DFT results

Cu$_2$Na$_4$O$_3$ [Cmcm]; r²SCAN+U; density 3.69 g/cm³; energy above competing phases 26 meV/atom
GeB$_4$O$_8$ [C2]; r²SCAN; density 3.37 g/cm³; energy above competing phases 58 meV/atom; cohesive energy 6.27 eV/atom
strontium dithionate (SrS$_2$O$_6$) [R-3m]; r²SCAN; calculated band gap 5.19 eV
AlNaK$_4$P$_2$ [Ibam]; r²SCAN; least plasma energy over polarisations 0.62 eV; ratio of the second-greatest to the greatest of the three principal plasma energies 0.82; share of sunlight that a flat surface absorbs 72 %; transmittance of daylight through a film 200 nm thick 8 %; plasmonic quality −ε1/ε2 at 555 nm 0.00; reflectance at 555 nm 13 %
Be6B2S [Immm], temperature: 300, grain: 20; Boltzmann equation in PET-MAD, on a structure that the potential relaxed and DFT didn't (remark: without scattering by electrons; metallic, and in good metals electrons carry most of the heat; the lattice part leaves out scattering by electrons, so may be too high); mean lattice thermal conductivity at 300 K by the Boltzmann equation in a learned potential 10.11 W/(m K); lattice thermal conductivity in its best direction at 300 K by the Boltzmann equation in a learned potential 12.75 W/(m K); lattice thermal conductivity in its worst direction at 300 K by the Boltzmann equation in a learned potential 8.02 W/(m K); ratio of the best direction's lattice thermal conductivity to the worst's at 300 K by the Boltzmann equation in a learned potential 1.59; mean lattice thermal conductivity with one isotope of each element at 300 K by the Boltzmann equation in a learned potential 10.18 W/(m K); lattice thermal conductivity along a at 300 K by the Boltzmann equation in a learned potential 12.75 W/(m K)
Sn$_4$MgTe$_5$ [I4/m], temperature: 600, bands: hse06, carriers: holes, doping: 19; r²SCAN's bands fitted to HSE06's (with spin-orbit coupling); band gap of the bands used, in HSE06 with spin-orbit coupling 0.24 eV
Pb2Re2O9 [C2/c], (12-1) surface; r²SCAN; surface energy 0.12 J/m²
V$_4$Nb$_2$O$_9$ [P-3c1], temperature: 300, grain: 50, mass of: Nb, mass: 181.0; Boltzmann equation in r²SCAN+U, with Nb's mass set to 181 (remark: without scattering by spins); lattice thermal conductivity along b at 300 K by the Boltzmann equation in r2SCAN+U, with one element's mass changed 7.95 W/(m K); lattice thermal conductivity along c at 300 K by the Boltzmann equation in r2SCAN+U, with one element's mass changed 7.78 W/(m K); mean lattice thermal conductivity in grains of 50 nm at 300 K by the Boltzmann equation in r2SCAN+U, with one element's mass changed 3.29 W/(m K)
Mo$_2$NbHg$_2$KTe$_3$Se$_3$ [P31m]; r²SCAN+rVV10; magnetic moment 0.00 μB per atom
B$_3$ON$_2$F [Pmmn]; r²SCAN+rVV10; density 2.31 g/cm³; cohesive energy 6.56 eV/atom
IrW$_5$C$_4$ [P-6m2]; r²SCAN; magnetic moment 0.00 μB per atom
double perovskite Sr2AlTaO6 [Fm-3m]; r²SCAN; electronic permittivity by r2SCAN 4.02
In$_2$ZnSe$_3$ [R3m]; r²SCAN; shear modulus 15 GPa; Young's modulus 38 GPa
Zr$_5$BSb$_3$ [P6$_3$/mcm]; GGA-PBEsol; shear modulus 86 GPa; Young's modulus 212 GPa
BeCN$_2$ [Cmc2$_1$]; HSE; calculated least direct gap 3.48 eV
AlB2-type hafnium diboride [P6/mmm], spin-orbit: if heavy; the Boltzmann equation for a metal (on r²SCAN's electron-phonon coupling, with PBEsol's spin-orbit correction); phonon-limited resistivity at 300 K 5.58 μΩ cm; phonon-limited resistivity at 300 K along the best direction in r2SCAN, with any correction for spin-orbit coupling 5.28 μΩ cm; ratio of the highest to the lowest resistivity by direction in r2SCAN, with any correction for spin-orbit coupling 1.19; mean free path of electrons at 300 K in r2SCAN, with any correction for spin-orbit coupling 43.8 nm; Drude lifetime of the electrons at 300 K in r2SCAN, with any correction for spin-orbit coupling 41.0 fs; resistivity at 300 K of a square wire 8 nm wide in r2SCAN, with any correction for spin-orbit coupling 28.9 μΩ cm; vs experiment: resistivity = 10 μΩ cm
V$_2$MgS$_4$ [Pnnm]; r²SCAN; formation energy -1.26 eV per atom
Rb$_4$Cs$_2$O [I4$_1$/acd]; GGA-PBEsol; density 2.32 g/cm³; states at Fermi level 0.57 per eV per atom
ordered VI$_{2.5}$Br$_{0.5}$ [Pmmn]; r²SCAN+rVV10 (remark: the magnetic order is undecided); largest atomic moment 1.90 μB; magnetisation 0.17 T; lead of parallel spins over the best other order 1 meV per magnetic atom
Au$_3$Fe$_4$CuO$_8$ [R-3m]; r²SCAN+U; shear modulus 53 GPa; Young's modulus 143 GPa
AuPtTe$_4$ [P-3m1]; r²SCAN+rVV10, from the optical spectrum; plasma energy of the free electrons 4.29 eV
Zn$_9$CaSi$_2$ [I4$_1$/amd], (312) facet; r²SCAN; surface energy 0.70 J/m²
LaCa$_3$O$_4$ [I4$_1$32]; r²SCAN; volume 14.7 Å³ per atom
VGaNa$_3$O$_4$ [P3m1]; r²SCAN; volume 12.1 Å³ per atom
Pr6YGa [P4/mmm]; r²SCAN; density 6.12 g/cm³; energy above competing phases 43 meV/atom; states at Fermi level 0.74 per eV per atom
MnCaB$_4$ [P4/mmm], (111) facet; r²SCAN; surface energy 1.67 J/m²
Rb2Ce2S5 [Cmce]; r²SCAN+rVV10; magnetic moment 0.00 μB per atom
Lu3HfCu4Sn4 [P-43m]; r²SCAN; phonon-limited resistivity at 300 K along the best direction in r2SCAN 19.84 μΩ cm; ratio of the highest to the lowest resistivity by direction in r2SCAN 1.00; phonon-limited resistivity at 77 K by Ziman's formula in r2SCAN 3.47 μΩ cm; rise of the phonon-limited resistivity with temperature at 300 K in r2SCAN 0.354 % per K; Drude lifetime of the electrons at 300 K in r2SCAN 24.6 fs; plasma energy in r2SCAN 3.17 eV
Rh$_5$RuZr$_2$B [I4mm]; r²SCAN; shear modulus 117 GPa; Young's modulus 303 GPa
ScSbSe [P4/nmm], (110) facet; r²SCAN; work function 3.89 eV
ScAgSeS [R3m]; r²SCAN+rVV10; density 5.38 g/cm³; energy above competing phases 56 meV/atom; cohesive energy 4.62 eV/atom
rhombohedral cuprous ferrite; r²SCAN+U; density 5.48 g/cm³; energy above competing phases 7 meV/atom; vs experiment: density = 5.503 g/cm³ (delafossite, calculated from lattice constants, X-ray cell)